First-principles data

formula & system & theory & remark & result \\
\hline
bare AlN(10-10) & O atom (bonded to H and O, and to Al of the surface) of intact adsorbed H2O2, coverage 1.08 per nm² & r²SCAN+rVV10 & at best metastable, as a reacted form is lower & O–H bond length 0.97 angstrom; r(O-O) 1.47 angstrom; distance from adsorbate O to the bonded surface Al atom 1.91 angstrom; height above the topmost non-hydrogen atom of the adsorbate-free surface 1.8 angstrom \\
hydroxyl-covered (0001) face of alpha-Al$_{2}$O$_{3}$ bearing 15.3 bridged OH groups per square nanometre & O atom (in C2H6AlO; bonded to H and Al; accepting an H bond from O) of the adsorbed product of the step O-AlEt2* + H2O → O-AlEt(OH)* + C2H6 (earlier: AlEt3 monomer binds at O-H and loses Et as C2H6), coverage 0.73 per nm² & r²SCAN+rVV10 & the product may have lower forms & O–H bond length 0.96 angstrom; O–Al bond length 1.76 angstrom; H···A hydrogen-bond length (accepted from O) 1.63 angstrom; height above the topmost non-hydrogen atom of the adsorbate-free surface 2.3 angstrom \\
TiN(111), with a full layer of O in the places of the next N, and H on one O in three & surface O atom (bonded to H and 3 Ti; donating an H bond to N; level with the adsorbate-free surface's top heavy atom) beside reacted N2O (split into N2 (with no bond to the surface) and O (on Ti)), coverage 1.08 per nm² & r²SCAN+rVV10 & an idealized termination; other products may be lower & O–H bond length 0.97 angstrom; distance from O to its nearest bonded Ti neighbour 2.10 angstrom; longest O–Ti bond length 2.15 angstrom; H-to-acceptor separation in the H bond donated to nitrogen 2.05 angstrom \\
α-cristobalite SiO2(101) with 4.9 single silanols per nm² & surface O atom (bonded to H, and to C of the adsorbate; accepting an H bond from O, donating an H bond to O; 0.8 Å above the adsorbate-free surface's top heavy atom) beside reacted C2F4 (turned into C2HF4O (with OH from the slab, on Si)), coverage 0.61 per nm² & r²SCAN+rVV10 & other products may be lower & O–H bond length 0.99 angstrom; O–C bond length to the adsorbate 1.36 angstrom; H-to-acceptor separation in the H bond donated to oxygen 1.67 angstrom; H···A hydrogen-bond length (accepted from O) 2.02 angstrom \\
hydroxylated monoclinic ZrO2(-111), with 4.5 bridging OH per nm² & surface O atom (bonded to H and Zr, and to Si of the adsorbate; donating an H bond to Cl; 0.4 Å above the adsorbate-free surface's top heavy atom) beside reacted Si(nPr)Cl3 (split into C3H7Cl2Si (on O and Zr) and Cl (on Zr)), coverage 0.75 per nm² & r²SCAN+rVV10 & other products may be lower & O–H bond length 0.99 angstrom; O–Zr bond length 2.21 angstrom; O–Si bond length to the adsorbate 1.71 angstrom; H-to-acceptor separation in the H bond donated to chlorine 2.11 angstrom \\
bare amorphous InGaZnO4 & O atom (bonded to H and O, and to Zn of the surface; donating an H bond to O) of intact adsorbed H2O2, coverage 0.86 per nm² & r²SCAN+rVV10 & one small patch, and a learned potential made the glass; at best metastable, as a reacted form is lower & O–H bond length 1.00 angstrom; r(O-O) 1.45 angstrom; distance from adsorbate O to the bonded surface Zn atom 2.10 angstrom; H-to-acceptor separation in the H bond donated to oxygen 1.76 angstrom; height above the topmost non-hydrogen atom of the adsorbate-free surface -1.3 angstrom \\
bare Mo(110) & O atom (in OH; bonded to H, and to 3 Mo of the surface) of reacted H2O (split into OH (on Mo) and H (on Mo)), coverage 0.89 per nm² & r²SCAN+rVV10 & other products may be lower & O–H bond length 0.96 angstrom; d$_{min}$(O_ads–Mo_surf) 2.12 angstrom; longest O–Mo(surf) bond length 2.23 angstrom; height above the topmost non-hydrogen atom of the adsorbate-free surface 1.4 angstrom \\
bare Co(0001) & O atom (in OH; bonded to H, and to 3 Co of the surface) of reacted MeSO3H (split into CH3O2S (on Co) and OH (on Co)), coverage 1.19 per nm² & r²SCAN+rVV10 & other products may be lower & O–H bond length 0.96 angstrom; d$_{min}$(O_ads–Co_surf) 1.99 angstrom; longest O–Co(surf) bond length 2.01 angstrom; height above the topmost non-hydrogen atom of the adsorbate-free surface 1.4 angstrom \\
gaseous acetylacetone (enol) (Hacac) & O atom (bonded to H and C; donating an H bond to O), isolated molecule & r²SCAN+rVV10 & - & O–H bond length 1.04 angstrom; O–C bond length 1.31 angstrom; H-to-acceptor separation in the H bond donated to oxygen 1.49 angstrom \\
amorphous HfO$_{2}$ surface with OH at an areal density of 6.7 nm⁻² & surface O atom (bonded to H and Hf, and to Al of the adsorbate; donating an H bond to O; 0.1 Å below the adsorbate-free surface's top heavy atom) beside the adsorbed product of the step O-H* + AlEt3 → O-AlEt2* + C2H6, coverage 0.84 per nm² & r²SCAN+rVV10 & one small patch, and a learned potential made the glass; the product may have lower forms & O–H bond length 0.99 angstrom; O–Hf bond length 2.14 angstrom; O–Al bond length to the adsorbate 1.85 angstrom; H-to-acceptor separation in the H bond donated to oxygen 1.83 angstrom \\
O-covered Ir(111) (0.25 ML, fcc sites, 2×2) & surface O atom (bonded to H and 2 Ir; donating an H bond to O; 0.4 Å above the adsorbate-free surface's top heavy atom) beside reacted CF3COOH (split into C2F3O2 (on Ir) and H (on O)), coverage 0.98 per nm² & r²SCAN+rVV10 & other products may be lower & O–H bond length 0.97 angstrom; distance from O to its nearest bonded Ir neighbour 2.12 angstrom; longest O–Ir bond length 2.14 angstrom; H-to-acceptor separation in the H bond donated to oxygen 1.89 angstrom \\
bare Si(100), with buckled dimers (p(2×2)) & O atom (bonded to H and O, and to Si of the surface) of intact adsorbed H2O2, coverage 0.85 per nm² & r²SCAN+rVV10 & at best metastable, as a reacted form is lower & O–H bond length 0.99 angstrom; r(O-O) 1.46 angstrom; distance from adsorbate O to the bonded surface Si atom 1.92 angstrom; height above the topmost non-hydrogen atom of the adsorbate-free surface 1.2 angstrom \\
4H-SiC(0001), with one H on each top Si atom & O atom (in H3O4Ru; bonded to H and Ru, and to Si of the surface; O-Ru 2.14 Å, O-surface Si 1.76 Å; one of 2 alike) of reacted RuO4 (split into ORu (on C and Si) and 3 × OH (with H from the slab, on Si)), coverage 1.02 per nm² & r²SCAN+rVV10 & other products may be lower & O–H bond length 0.98 angstrom; height above the topmost non-hydrogen atom of the adsorbate-free surface 1.7 angstrom \\
hydroxylated wurtzite ZnO(0001), with 5.6 bridging OH per nm² & surface O atom (bonded to H and Zn; accepting 2 H bonds from O; 0.6 Å above the adsorbate-free surface's top heavy atom) beside intact adsorbed EtOH, coverage 0.92 per nm² & r²SCAN+rVV10 & the slab has an unscreened polarization field; at best metastable, as a reacted form is lower; a bond of the surface opens & O–H bond length 0.96 angstrom; O–Zn bond length 1.98 angstrom; minimum H-to-acceptor distance in H-bonds accepted from oxygen donors 1.33 angstrom \\
amorphous Si3N4 with 4.3 F and 4.3 NH per nm² & O atom (in OH; bonded to H, and to Si of the surface; accepting an H bond from N) of reacted H2O (split into OH (on Si) and H (on N)), coverage 0.86 per nm² & r²SCAN+rVV10 & one small patch, and a learned potential made the glass; the surface is metastable, as it has a lower form; other products may be lower & O–H bond length 0.96 angstrom; distance from adsorbate O to the bonded surface Si atom 1.63 angstrom; H···A hydrogen-bond length (accepted from N) 2.04 angstrom; height above the topmost non-hydrogen atom of the adsorbate-free surface 0.0 angstrom \\
clean (10$\bar{1}$0) surface of GaN & O atom (bonded to H and C, and to Ga of the surface; donating an H bond to N) of intact adsorbed EtOH, coverage 1.01 per nm² & r²SCAN+rVV10 & at best metastable, as a reacted form is lower & O–H bond length 1.11 angstrom; O–C bond length 1.44 angstrom; distance from adsorbate O to the bonded surface Ga atom 1.98 angstrom; H-to-acceptor separation in the H bond donated to nitrogen 1.45 angstrom; height above the topmost non-hydrogen atom of the adsorbate-free surface 1.5 angstrom \\